Calculated properties

## amorphous In-Ga-O with In:Ga = 1:2, O atom (of a hydroxyl; neighbours Ga at 2.00 Å (which has 5 O), In at 2.19 Å (5 O), In at 2.40 Å (6 O); H at 0.986 Å; 0.99 Å from the defect) at interstitial H (charge +1; as a hydroxyl; nearest metals Ga at 2.5 Å, In at 2.6 Å, Ga at 2.6 Å, In at 2.7 Å and In at 2.9 Å), broadening = 1 eV, energy calibrated to expt. ZnO peak
r2SCAN with half a core hole results
remark: such values missed their lab check; a learned potential made the glass
oxygen K-edge XAS onset (0.25 Mb cross-section threshold): 533.62 eV
center of gravity of the O K-edge absorption from 528 to 548 eV: 540.10 eV
position of the 1st of 2 absorption peaks at the O K edge: 535.0 eV
E_peak (O K-edge XAS, 2nd of 2 peaks): 540.4 eV

## a shorted capacitor of wurtzite ZnO (0001) between Mo(110) electrodes, 8 cation planes thick, bcc Mo strained to fit the film, single domain
RPBE on r2SCAN+rVV10 geometries results
remark: not checked against measurements; an interface reacted; carriers spilled into the film in r2SCAN+rVV10, so barriers and fields reflect a pinned band edge, not the interface
through-thickness electric field in the film (positive along P, negative against it): 0.3 MV/cm

## Ti₅Si₃ (titanium silicide) (space group P6₃/mcm), Rh_{Si}
PBEsol on r2SCAN geometries results
remark: not checked against measurements
dissolution energy of Rh with elemental bulk Rh and Si as reference states: 1.37 eV

## single N atom adsorbed on W(100)
r2SCAN+rVV10 results
remark: this method missed its lab check on barriers; probably depends on the cell's size; the slab's magnetism may be an artefact
minimum activation energy for surface diffusion by hopping: 0.774 eV

## substitutional C on an O site with added F near the amorphous Al₂O₃/amorphous InGaZnO₄ interface, a-InGaZnO₄ side of interface 2, d = 6.3 Å
DFT-HSE06 results
remark: one site in one model; includes a wider rearrangement of the stack; a lower state of another sort isn't counted; an unsure charge correction; its depth differs with its charge; not checked against measurements
passivation reaction energy referenced to F₂ molecules, with the Fermi level at mid-gap of amorphous InGaZnO₄ (negative = exothermic): -1.66 eV
energy of reaction for passivation from HF with 1/2 H₂ given off, Fermi energy at midgap of amorphous InGaZnO₄ (negative = exothermic): 1.24 eV

## gaseous MnCp(CO)(NCMe), name: (acetonitrile)(carbonyl)(cyclopentadienyl)manganese
binary-encounter-Bethe (BEB) theory on G0W0 levels//ωB97X-D3(BJ) results
remark: not checked against measurements; a ground state's spin is unsure
electron-impact total ionization cross section (TICS) at 8 eV: 0.653 Å²
electron-impact total ionization cross section (TICS) at 10 eV: 1.82 Å²
electron-impact total ionization cross section (TICS) at 12 eV: 3.04 Å²
electron-impact total ionization cross section (TICS) at 15 eV: 5.66 Å²
electron-impact total ionization cross section (TICS) at 20 eV: 11.0 Å²
electron-impact total ionization cross section (TICS) at 30 eV: 19.1 Å²

## aqueous cleavage of the Si-As bond of SiH2(OH)-AsH2 (a cluster model of arsenic-doped silicon) by water (helped by H3PO4), 3 extra explicit H2O, [etchant] = 1 M, direct route, no adduct
ωB97M-V/C-PCM//B3LYP-D4 results
remark: this method missed its lab check; the change with temperature is unreliable
base-10 logarithm of the per-bond Eyring rate in s⁻¹ at 80 °C and an etchant concentration of 1 mol L⁻¹: -3.1
base-10 logarithm of the per-bond Eyring rate in s⁻¹ at 160 °C and an etchant concentration of 1 mol L⁻¹: -1.9

## one O₂ molecule on suspended graphene containing a double vacancy whose 4 edge atoms are replaced by O, at the saddle point for passage through the sheet
r2SCAN+rVV10 results
pore expansion (mean in-plane displacement of the nearest atoms away from the guest): 0.17 Å
maximum displacement d_max of any atom in the sheet: 0.79 Å
host-sheet strain energy E_strain: 1.77 eV
net spin moment: 2 μB

## O interstitial at the SiO₂/Si₀.₇₅Ge₀.₂₅(110) interface (Si₀.₇₅Ge₀.₂₅ strained to Si), 0.3-Å depth in Si₀.₇₅Ge₀.₂₅ relative to interface 1, 2 Si first neighbours at q = 0 versus 2 at q = -2
DFT-r2SCAN results
remark: one site in one model; shallow levels aren't counted
thermodynamically stable charge state for all Fermi levels in the Si₀.₇₅Ge₀.₂₅ gap: 0.00 e

## wurtzite AlN (space group P63mc), B on Al's site next to interstitial N, charge 0, spin 1/2, about Cs symmetry, nucleus: Al with 4 N at 1.88 to 1.91 Å, 4.21 Å from the atom with the most spin, mean of 2 alike
PBEsol on HSE06 geometries results
remark: the isotropic part lacks core polarization
isotropic hyperfine parameter a for ²⁷Al: 7.01 MHz
²⁷Al dipolar hyperfine coupling b (A_∥ = a_iso + 2b): 0.73 MHz

## superlattice of alternating (110) layers of perovskite SrTiO₃ and SrZrO₃, (1/3) cation-plane superlattice, fully relaxed to zero stress, SG P21, pseudocubic setting a ≤ b, single-domain, 0 K, constant strain
r2SCAN+rVV10 with PBEsol's Born charges and ε∞ results
remark: not checked against measurements; the cell is polar, so this may be a frozen ferroelectric's response; omits the quantum motion that keeps real SrTiO3 non-polar
out-of-plane ε_r between E = ±1 MV/cm: 44.4
induced dipole moment per unit volume perpendicular to the layers at 1 MV/cm: 3.85 μC/cm2
energy-storage density W at E = 1 MV/cm (E ⊥ layers): 1.92 J/cm³

## gaseous Bi(vinyl), name: vinylbismuth
G0W0@ωB97X-D3(BJ)//ωB97X-D3(BJ) results
remark: not checked against measurements
binding energy of occupied level 7, counted from the highest, with levels of like energy grouped: 15.4 eV
binding energy of occupied level 8, counted from the highest, with levels of like energy grouped: 16.9 eV
binding energy of occupied level 9, counted from the highest, with levels of like energy grouped: 18.1 eV
binding energy of occupied level 10, counted from the highest, with levels of like energy grouped: 19.0 eV
binding energy of occupied level 11, counted from the highest, with levels of like energy grouped: 19.5 eV
binding energy of occupied level 12, counted from the highest, with levels of like energy grouped: 24.1 eV

## amorphous Ga-Zn-O with Ga:Zn = 5:1, O atom (neighbours Ga at 1.87 Å (which has 4 O), Ga at 1.88 Å (5 O), Ga at 1.89 Å (4 O); 2.45 Å from the defect) at an O vacancy (charge 0; the missing O was bonded to 2 Ga and 1 Zn; nearest metals Ga at 1.3 Å, Zn at 1.8 Å, Ga at 2.4 Å, Ga at 2.9 Å and Zn at 3.5 Å)
r2SCAN ΔSCF results
remark: not checked against measurements; a learned potential made the glass
O 1s XPS binding energy shift vs. the mean over O atoms in the defect-free film: 0.34 eV

## Si on Mo's site in amorphous Mo2C, mean over sites
RPBE on r2SCAN geometries results
remark: not checked against measurements; a learned potential made the glass; sites were chosen for an easy hop of the host's atom
migration barrier into a neighboring Mo vacancy: 0.69 eV

## SrF₂(111) surface, reaction Sr* + 2 F* + NH3(g) → Sr vacancy + SrF2(NH3)(g) at a top Sr atom (originally bonded to 7 F), in-plane supercell area: 1.29 nm2
r2SCAN+rVV10 results
remark: not checked against measurements
overall reaction energy per atom removed: 5.93 eV

## Al2O3 on Ga-terminated GaAs(001), Ga atom (bonded to 1 O at 1.85 Å and 2 As at 2.35 to 2.40 Å; 0.0 Å from the defect's centre; 1.1 Å into the GaAs from the interface) at a Ga dangling bond (backed by two As and one O) (charge +1; 1.1 Å into the GaAs from the interface) in a stack
r2SCAN ΔSCF on HSE06 geometries results
remark: atoms' shifts narrowly missed their lab check; one small model of the interface
Ga 2p core-level shift relative to the same atom in the defect-free structure: 0.98 eV

## B1 N1 (space group F-43m), Kᵢ
DD-RSH-CAM results
remark: this charge state isn't settled
minimum K–B interatomic distance in charge state -1: 1.81 Å

## pristine (10-10) face of GaN, ordered monolayer of the sulfonic acid C10H5F17O3S (R-SO3H → RSO3* + H*, R = 1H,1H,2H,2H-perfluorodecyl, H* on a surface anion), surface density 3.04 molecules per nm², 1 in each cell
rev-vdW-DF2 results
number of gauche defects in the chains: 0 per cell
average number of bonds to the surface: 2 per molecule
average O–Ga bond length (molecule–surface): 2.00 Å

## Ge(100)-(2×1), with one OH and one H on each dimer, and every OH on the same side of the row, surface Ge atom (bonded to 3 Ge, and to I of the adsorbate; 1.7 Å below the adsorbate-free surface's top heavy atom) beside reacted SiH2I2 (split into H3IO2Si (with H2O2 from the slab, with no bond to the surface), H (on Ge) and I (on Ge)), coverage 0.78 per nm²
r2SCAN ΔSCF on r2SCAN+rVV10 geometries results
remark: its lab check passed, but had no case like this; a 3p hole stands in for the 3d one; other products may be lower
Ge 3d5/2 binding energy (referenced to the vacuum level of the adsorbate-free surface, calibrated to one measured line): 34.34 eV
XPS chemical shift of Ge 3d5/2 from the substrate component: 0.49 eV
initial-state part of BE(Ge 3d5/2) − BE(substrate Ge 3d5/2): 0.40 eV
final-state contribution to the Ge 3d5/2 core-level shift relative to the substrate peak: 0.09 eV

## one additional Ir atom in a low-density amorphous SiO₂ network, in charge state +1, E_F = (E_VBM + E_CBM)/2, averaged over the most favourable site per cell
DD-PBE0 on r2SCAN geometries results
remark: not checked against measurements; the glass is a bond-switching model
E_sol (ref. free Ir atom): -1.13 eV

## As on Ga's site near the interface of Al2O3 on cation-terminated In0.5Ga0.5As(001), 0.6 Å into the In0.5Ga0.5As from interface 1, the upper cation-terminated (001) face of In0.5Ga0.5As against Al2O3, at a site bonded to 2 As + 2 O
TASK results
remark: one site in one model; shallow levels aren't counted
thermodynamically stable charge state for all Fermi levels in the In₀.₅Ga₀.₅As gap: 0.00 e

## CH3CHOH adsorbed on Ir(111) precovered with 2.5 Me-amd per nm², 1.61 nm² cell, Me-amd: N,N'-dimethylacetamidinate
rev-vdW-DF2 results
minimum adsorbate–surface C–Ir distance: 2.14 Å
length of the longest C-H bond within the adsorbed species: 1.11 Å
C–C bond length in the adsorbate: 1.51 Å
C–O bond distance in the adsorbate: 1.43 Å
O–H bond distance in the adsorbate: 0.99 Å

## clean β-Si₃N₄(10-10) slab, surface Si atom (bonded to 3 N, and to O of the adsorbate; 0.3 Å above the adsorbate-free surface's top heavy atom) beside intact adsorbed EtOH, adsorbate coverage of 0.76 per nm²
r2SCAN on r2SCAN+rVV10 geometries results
remark: a bond of the surface opens
Bader effective charge of silicon in the ground state: 3.11 e
Si Bader charge (core-hole state, incl. hole charge): 3.14 e

## Se-for-anion substituted Pca21 HfO₂, 3.12% of the anion sites, zero stress, Hf₃₂O₆₂Se₂ supercell, single domain, axis 1 ∥ long axis, axis 3 ∥ P (fluorite reference)
DFT-r2SCAN results
remark: not checked against measurements
stiffness tensor element c11: 370 GPa
stiffness tensor element c22: 361 GPa
stiffness tensor element c33: 360 GPa
stiffness tensor element c23: 127 GPa
stiffness tensor element c13: 107 GPa
stiffness tensor element c12: 156 GPa

## NiAl intermetallic (space group Pm-3m), freestanding 5.06-nm-thick (110)-oriented thin film, 25-atomic-layer film with current flowing along [1-10] at 300 K
DFT-r2SCAN results
remark: not checked against measurements
ballistic conductance per width G/W at -0.2 eV relative to the Fermi level: 55.4 G₀/nm
ballistic conductance per width G/W at -0.1 eV relative to the Fermi level: 56.8 G₀/nm
ballistic conductance per width G/W at +0.1 eV relative to the Fermi level: 57.6 G₀/nm
ballistic conductance per width G/W at +0.2 eV relative to the Fermi level: 56.6 G₀/nm

## single Zr atom adsorbed on monolayer 1T-ZrS₂
transition-state theory on rev-vdW-DF2 with r2SCAN+rVV10's prefactor results
remark: the same calculation in r2SCAN+rVV10 missed its lab check on barriers
hopping rate per path in the easiest direction at 25 °C: 0.00045 s⁻¹
hopping rate per path in the easiest direction at 100 °C: 0.73 s⁻¹
hopping rate per path in the easiest direction at 250 °C: 3300 s⁻¹
hopping rate per path in the easiest direction at 400 °C: 350000 s⁻¹

## amorphous Ga-Zn-O with Ga:Zn = 1:1, O atom (bonded to 1 Ga and 3 Zn; 3.24 Å from the defect) at an O vacancy holding two H (charge 0; as two H on metals; the missing O was bonded to 2 Ga and 1 Zn; nearest metals Ga at 1.8 Å, Ga at 1.9 Å, Zn at 2.4 Å, Zn at 2.6 Å and Ga at 3.4 Å)
HSE06 on r2SCAN geometries results
remark: such values missed their lab check; a learned potential made the glass; includes a lasting rearrangement of the glass
NQCC C_Q for ¹⁷O: 1.70 MHz

## a parallel bilayer of GaSe-type InS sliding from AbbA BccB to AbbA CaaC stacking, sites lettered from the bottom, anions in capitals
r2SCAN+rVV10 results
remark: not checked against measurements
C11 (2D, monolayer): 67.3 N/m
C12 (2D, monolayer): 20.9 N/m

## gas-phase dissociative ionization e⁻ + LaCl2(OtBu) → LaCl2 + OtBu⁺ (rearranged) + 2 e⁻
CCSD(T)//ωB97X-D3(BJ) results
remark: not checked against measurements
thermodynamic threshold energy at 0 K: 11.15 eV

## InAlP2 (P-4m2) with Ge on 3.12% of the P sites (6.8×10²⁰ cm⁻³), ordered alloy, periodic array of neutral dopants, at the undoped r2SCAN lattice, no spin-orbit coupling
TASK on r2SCAN geometries results
remark: not checked against measurements
ΔE on doping of the lowest split CBM level (minority spin): 0.001 eV
spectral weight carried by the lowest level split from the bottom of the conduction band, for minority spin: 49 %
doping-induced conduction-band-edge shift ΔE_c for the second-lowest split component (minority spin): 0.046 eV
spectral weight of the second-lowest minority-spin level derived from the conduction-band edge: 49 %

## WN (tungsten nitride) (space group Pm-3m), Osᵢ
DFT-r2SCAN results
remark: not checked against measurements; a lower, disordered structure isn't counted; a lower resting form isn't counted; it pushes an atom of W off its site
E_sol(Os) vs. bulk Os: 2.48 eV

## amorphous In-Ga-Zn oxide (In:Ga:Zn = 1:1:4), Zn atom (bonded to 4 O; 3.64 Å from the defect) at an O vacancy with one H 3.0 Å away (charge -1; as H on metal; the missing O was bonded to 1 In and 2 Zn; the metals nearest to the vacant site are In at 1.5 Å, Zn at 1.7 Å, Zn at 2.6 Å, Ga at 3.1 Å and Zn at 3.1 Å)
LAK on r2SCAN geometries results
remark: such values missed their lab check; a learned potential made the glass; metals trap two of the electrons, and in HSE06 such forms are almost never as stable as charge +1
⁶⁷Zn C_Q: 25.1 MHz